First-principles data

aqueous scission of the germanium–silicon bond in GeH2(OH)-SiH3 (a molecular model for SiGe) by HF in the presence of H3O⁺, 3 additional explicit water molecules, 1 M preassociated etchant, direct pathway without adduct formation
functional: PBE0-D3(BJ)/SMD//B3LYP-D4
remark: this method missed its lab check
ΔG(TS) vs. isolated reactants at 25 °C (Ge–F formation, Ge–Si scission, 3 H transfers): 165.8 kJ mol⁻¹
Gibbs free energy of the product complex relative to the separated reactants at 25 °C: -4.1 kJ mol⁻¹